GeF4 (space group I-43m) (at 1 GPa) was studied in HSE06+D3 (remark: doubtful: two programs disagree under rVV10), where its change in volume equals -8.818 %.
Within GGA-PBEsol, ZnSiN2 (space group R-3m) (external pressure of 2 GPa) is found to have a change in volume of -0.782 %.
Mg2STe (space group I-42d) (at 3 GPa) was studied in r²SCAN, where its change in volume equals -5.419 %.
InGa2PSb2 (space group P3m1) (external pressure of 4 GPa) was studied in r²SCAN, where its change in volume equals -6.218 %.